{"compound": "trimethyl(pyrrolidino)silane adsorbed on dried amorphous SiO2, with strained, exposed Si and 1.4 free OH per nm²", "system": "undissociated, 0.69 molecules/nm²", "method": "r2SCAN+rVV10", "remark": "this method missed its lab check; one small patch, and a learned potential made the glass; the surface is metastable, as it has a lower form", "energy of adsorption, negative when adsorption is favorable [eV]": -1.91}
{"compound": "amorphous indium gallium zinc oxide with an atomic ratio of In:Ga:Zn = 1:2:1", "system": "O atom (bonded to 2 Ga and 2 Zn at 1.89 to 2.17 Å), defect-free quenched configuration #3", "method": "r2SCAN with semicore states", "remark": "such values missed their lab check; a learned potential made the glass", "¹⁷O quadrupolar coupling constant C_Q [MHz]": 4.36}